Simulation summary

When tetragonal BaGaGeIr2 [I4mm] is calculated with DFT-r2SCAN, the 5p orbital population per Ba atom (occupied states) is 5.9, the centroid of the occupied Ba 5p PDOS (EF = 0) is -13.25 eV, the 5d orbital population per Ir atom (occupied states) is 8.2, the centroid of the occupied Ir 5d PDOS (EF = 0) is -2.66 eV, the 4s orbital population per Ga atom (occupied states) is 1.4 and the centroid of the occupied Ga 4s PDOS (EF = 0) is -6.64 eV.
We ran DFT-r2SCAN on hexagonal BFeW [P-62m] and found that its 5d orbital population per W atom (occupied states) is 4.9, its centroid of the occupied W 5d PDOS (EF = 0) is -3.97 eV, its 3d orbital population per Fe atom (occupied states) is 6.8, its centroid of the occupied Fe 3d PDOS (EF = 0) is -2.95 eV, its 2p orbital population per B atom (occupied states) is 2.7 and its centroid of the occupied B 2p PDOS (EF = 0) is -4.78 eV.
We ran DFT-r2SCAN on tetragonal O8RuSnSr4 [P4/mmm] and found that its 5s orbital population per Sn atom (occupied states) is 0.6, its centroid of the occupied Sn 5s PDOS (EF = 0) is -8.34 eV, its 5p orbital population per Sn atom (occupied states) is 0.9, its centroid of the occupied Sn 5p PDOS (EF = 0) is -5.59 eV, its 4d orbital population per Ru atom (occupied states) is 5.9 and its centroid of the occupied Ru 4d PDOS (EF = 0) is -4.04 eV.
When triclinic Cr2InMnO6 [P1] is calculated with r2SCAN+U, the 3d orbital population per Cr atom (occupied states) is 4.1, the DOS-weighted average of E − E_VBM over occupied Cr 3d states is -2.53 eV, the 2p orbital population per O atom (occupied states) is 5.0 and the DOS-weighted average of E − E_VBM over occupied O 2p states is -3.75 eV.
We ran DFT-r2SCAN on trigonal ordered Rb1.5K0.5CO3 [P-3m1] and found that its 2p orbital population per O atom (occupied states) is 4.9 and its DOS-weighted average of E − E_VBM over occupied O 2p states is -2.84 eV.
We ran DFT-r2SCAN on tetragonal Ba2HfN4Nb [P4mm] and found that its 2p orbital population per N atom (occupied states) is 4.3 and its centroid of the occupied N 2p PDOS (EF = 0) is -4.45 eV.
We ran r2SCAN+rVV10 on monoclinic C10H7ClN2O2 [P21] and found that its 2p orbital population per N atom (occupied states) is 3.5, its DOS-weighted average of E − E_VBM over occupied N 2p states is -4.62 eV, its 3p orbital population per Cl atom (occupied states) is 5.1 and its DOS-weighted average of E − E_VBM over occupied Cl 3p states is -3.53 eV.
When orthorhombic AlCa3P3 [Cmce] is calculated with DFT-r2SCAN, the 3p orbital population per Al atom (occupied states) is 2.0, the 3p orbital population per P atom (occupied states) is 4.7 and the DOS-weighted average of E − E_VBM over occupied P 3p states is -1.52 eV.
When TlSrPS4 [Pnma] is calculated with r2SCAN+rVV10, the 6s orbital population per Tl atom (occupied states) is 1.9, the DOS-weighted average of E − E_VBM over occupied Tl 6s states is -3.70 eV, the 6p orbital population per Tl atom (occupied states) is 0.9, the 3p orbital population per P atom (occupied states) is 2.8, the 3p orbital population per S atom (occupied states) is 4.7 and the DOS-weighted average of E − E_VBM over occupied S 3p states is -2.05 eV.
When NdIrGe [Pnma] is calculated with DFT-r2SCAN, the 4p orbital population per Ge atom (occupied states) is 2.8 and the centroid of the occupied Ge 4p PDOS (EF = 0) is -3.29 eV.
We ran DFT-r2SCAN on monoclinic Cu6MnZn [C2/m] and found that its 3d orbital population per Mn atom (occupied states) is 5.6, its centroid of the occupied Mn 3d PDOS (EF = 0) is -3.25 eV, its 3d orbital population per Cu atom (occupied states) is 9.8, its centroid of the occupied Cu 3d PDOS (EF = 0) is -3.24 eV, its 3d orbital population per Zn atom (occupied states) is 10 and its centroid of the occupied Zn 3d PDOS (EF = 0) is -7.70 eV.
We ran r2SCAN+rVV10 on ScSiTe3 [P-31m] and found that its 3d orbital population per Sc atom (occupied states) is 1.6, its DOS-weighted average of E − E_VBM over occupied Sc 3d states is -1.82 eV, its 3p orbital population per Si atom (occupied states) is 2.6, its 5s orbital population per Te atom (occupied states) is 1.8, its DOS-weighted average of E − E_VBM over occupied Te 5s states is -10.61 eV and its 5p orbital population per Te atom (occupied states) is 4.4.
We ran r2SCAN+rVV10 on triclinic C12H12Cl2N2O3 [P-1] and found that its 2p orbital population per C atom (occupied states) is 2.6, its DOS-weighted average of E − E_VBM over occupied C 2p states is -5.24 eV, its 1s orbital population per H atom (occupied states) is 0.7, its DOS-weighted average of E − E_VBM over occupied H 1s states is -5.71 eV, its 2p orbital population per O atom (occupied states) is 4.5 and its DOS-weighted average of E − E_VBM over occupied O 2p states is -4.02 eV.
We ran DFT-r2SCAN on monoclinic ordered Hf0.5Ti0.5IrSb [Pm] and found that its 5s orbital population per Sb atom (occupied states) is 1.5, its DOS-weighted average of E − E_VBM over occupied Sb 5s states is -10.20 eV, its 5p orbital population per Sb atom (occupied states) is 3.6 and its DOS-weighted average of E − E_VBM over occupied Sb 5p states is -3.76 eV.
When Y3Cu4Ga2 [C2/m] is calculated with DFT-r2SCAN, the 4p orbital population per Ga atom (occupied states) is 2.7 and the centroid of the occupied Ga 4p PDOS (EF = 0) is -2.12 eV.
We ran DFT-r2SCAN on NaRh2(P2O7)2 [P-1] and found that its 4d orbital population per Rh atom (occupied states) is 7.1, its centroid of the occupied Rh 4d PDOS (EF = 0) is -2.73 eV, its 3p orbital population per P atom (occupied states) is 1.1, its centroid of the occupied P 3p PDOS (EF = 0) is -6.69 eV, its 2p orbital population per O atom (occupied states) is 5.0 and its centroid of the occupied O 2p PDOS (EF = 0) is -4.39 eV.
When orthorhombic La3Ni2Si4Zn2 [Immm] is calculated with DFT-r2SCAN, the 3d orbital population per Zn atom (occupied states) is 9.9, the centroid of the occupied Zn 3d PDOS (EF = 0) is -7.65 eV, the 3p orbital population per Si atom (occupied states) is 3.2 and the centroid of the occupied Si 3p PDOS (EF = 0) is -2.94 eV.
When C11H11NO5Zn [P-1] is calculated with r2SCAN+rVV10, the 2p orbital population per C atom (occupied states) is 2.7, the DOS-weighted average of E − E_VBM over occupied C 2p states is -4.86 eV, the 2p orbital population per O atom (occupied states) is 4.8 and the DOS-weighted average of E − E_VBM over occupied O 2p states is -3.40 eV.
When monoclinic AuIn2La2 [C2/m] is calculated with DFT-r2SCAN, the 5s orbital population per In atom (occupied states) is 1.2, the centroid of the occupied In 5s PDOS (EF = 0) is -5.41 eV, the 5p orbital population per In atom (occupied states) is 2.3 and the centroid of the occupied In 5p PDOS (EF = 0) is -1.67 eV.
When triclinic C12H14CuF3O2 [P-1] is calculated with r2SCAN+rVV10, the 2p orbital population per O atom (occupied states) is 4.7, the DOS-weighted average of E − E_VBM over occupied O 2p states is -4.42 eV, the 2p orbital population per F atom (occupied states) is 5.1 and the DOS-weighted average of E − E_VBM over occupied F 2p states is -6.69 eV.
When orthorhombic CuGa2NiSr2 [Ibam] is calculated with DFT-r2SCAN, the 3d orbital population per Ni atom (occupied states) is 8.9, the centroid of the occupied Ni 3d PDOS (EF = 0) is -1.77 eV, the 3d orbital population per Cu atom (occupied states) is 9.7, the centroid of the occupied Cu 3d PDOS (EF = 0) is -3.30 eV, the 4s orbital population per Ga atom (occupied states) is 1.5 and the centroid of the occupied Ga 4s PDOS (EF = 0) is -6.35 eV.
When orthorhombic Ca2Cu2Pt [Immm] is calculated with DFT-r2SCAN, the 5d orbital population per Pt atom (occupied states) is 9.4, the centroid of the occupied Pt 5d PDOS (EF = 0) is -3.21 eV, the 3d orbital population per Cu atom (occupied states) is 9.8 and the centroid of the occupied Cu 3d PDOS (EF = 0) is -3.08 eV.
We ran r2SCAN+U+rVV10 on MoCl5 [P-1] and found that its 4d orbital population per Mo atom (occupied states) is 4.4, its 3p orbital population per Cl atom (occupied states) is 5.2 and its DOS-weighted average of E − E_VBM over occupied Cl 3p states is -2.49 eV.
We ran DFT-r2SCAN on LaRu2Ga3 [Cmcm] and found that its 5d orbital population per La atom (occupied states) is 2.0, its centroid of the occupied La 5d PDOS (EF = 0) is -2.24 eV, its 4f orbital population per La atom (occupied states) is 0.2, its centroid of the occupied La 4f PDOS (EF = 0) is -1.54 eV, its 4d orbital population per Ru atom (occupied states) is 7.4 and its centroid of the occupied Ru 4d PDOS (EF = 0) is -2.05 eV.
We ran r2SCAN+U on spinel Co2O4Zn and found that its 3d orbital population per Zn atom (occupied states) is 9.9, its DOS-weighted average of E − E_VBM over occupied Zn 3d states is -4.64 eV, its 3d orbital population per Co atom (occupied states) is 7.2, its DOS-weighted average of E − E_VBM over occupied Co 3d states is -1.87 eV, its 2p orbital population per O atom (occupied states) is 5.1 and its DOS-weighted average of E − E_VBM over occupied O 2p states is -3.54 eV.
We ran r2SCAN+U on monoclinic F5LaV [C2/c] and found that its 2p orbital population per F atom (occupied states) is 5.6 and its DOS-weighted average of E − E_VBM over occupied F 2p states is -6.45 eV.
We ran DFT-r2SCAN on rhombohedral GaIn3Rh3 [R-3m] and found that its 4d orbital population per Rh atom (occupied states) is 8.5, its centroid of the occupied Rh 4d PDOS (EF = 0) is -2.63 eV, its 5s orbital population per In atom (occupied states) is 1.0, its centroid of the occupied In 5s PDOS (EF = 0) is -6.80 eV, its 5p orbital population per In atom (occupied states) is 1.9 and its centroid of the occupied In 5p PDOS (EF = 0) is -4.05 eV.
When monoclinic SnTe2Y3 [C2/c] is calculated with r2SCAN+rVV10, the 5s orbital population per Te atom (occupied states) is 1.6, the centroid of the occupied Te 5s PDOS (EF = 0) is -12.67 eV, the 5p orbital population per Te atom (occupied states) is 4.5 and the centroid of the occupied Te 5p PDOS (EF = 0) is -4.35 eV.
When orthorhombic ordered LaGa0.5Al1.5 [Fmmm] is calculated with DFT-r2SCAN, the 4p orbital population per Ga atom (occupied states) is 2.4, the centroid of the occupied Ga 4p PDOS (EF = 0) is -2.03 eV, the 3p orbital population per Al atom (occupied states) is 2.2 and the centroid of the occupied Al 3p PDOS (EF = 0) is -2.02 eV.
When monoclinic LiSe6Te2Tl3 [C2/m] is calculated with r2SCAN+rVV10, the 4p orbital population per Se atom (occupied states) is 4.5 and the DOS-weighted average of E − E_VBM over occupied Se 4p states is -2.62 eV.
When tetragonal Fe4V [P42/m] is calculated with DFT-r2SCAN, the 3d orbital population per V atom (occupied states) is 3.9, the centroid of the occupied V 3d PDOS (EF = 0) is -2.68 eV, the 3d orbital population per Fe atom (occupied states) is 6.8 and the centroid of the occupied Fe 3d PDOS (EF = 0) is -2.66 eV.
We ran DFT-r2SCAN on tetragonal AgSnSr2 [P4/mmm] and found that its 4d orbital population per Ag atom (occupied states) is 9.9, its centroid of the occupied Ag 4d PDOS (EF = 0) is -4.86 eV, its 5s orbital population per Sn atom (occupied states) is 1.8, its centroid of the occupied Sn 5s PDOS (EF = 0) is -6.89 eV, its 5p orbital population per Sn atom (occupied states) is 3.6 and its centroid of the occupied Sn 5p PDOS (EF = 0) is -1.52 eV.